Computed values

a-InGaZnO4 (cooling rate 270 K/ps), O atom (neighbours Zn at 1.93 Å (which has 4 O), Zn at 1.97 Å (5 O), Zn at 2.03 Å (4 O), Zn at 2.03 Å (5 O)), defect-free, quenched sample 3, rearranged to a lower-energy structure, broadened by 1 eV, energy axis aligned to the experimental ZnO peak; LAK with a full core hole on r2SCAN geometries (remark: such values missed their lab check; a learned potential made the glass); O K-edge absorption onset at a cross section of 0.25 Mb: 532.54 eV; center of mass of the O K-edge XAS spectrum between 528 and 548 eV: 538.45 eV; oxygen K-shell absorption peak energy E_p (only peak): 535.4 eV